First-principles data

According to r2SCAN+rVV10, the reaction CH3(g) + H* → CH4(g) (abstraction by a radical) at a surface N atom on InN (000-1) face covered with adsorbed hydrogen (H on three top atoms in four, 1.30 nm² cell) has a Bader partial charge of the reacting nitrogen atom at the transition state of -1.28 e, a Bader partial charge of the reacting hydrogen atom at the transition state of 0.26 e and a Bader partial charge of the reacting carbon atom at the transition state of -0.13 e.

According to r2SCAN+rVV10, the reaction N-H* + MoO2Cl2 → N-MoO2Cl* + HCl (first ligand exchange) on TaN(0001) (θ phase), NH-terminated with every next-layer N site filled by NH (0.89 nm² cell) (remark: its electronic state is in doubt) has a Bader partial charge of the reacting nitrogen atom at the transition state of -1.51 e, a Bader partial charge of the reacting hydrogen atom at the transition state of 0.38 e, a Bader partial charge of the reacting molybdenum atom at the transition state of 2.47 e and a Bader partial charge of the reacting chlorine atom at the transition state of -0.53 e.

At the r2SCAN+rVV10 level, the reaction Ga(CH3)3(g) → Ga(CH3)2* + CH3* (dissociative adsorption; Ga(CH3)2 goes to the N atom and CH3 to the Ga atom) at two top atoms that face each other across a trough (bare Ga and bare N) on clean GaN(10-10) surface (1.32 nm² cell) shows a Bader partial charge of the reacting nitrogen atom at the transition state of -1.62 e and a Bader partial charge of the reacting carbon atom at the transition state of -0.47 e.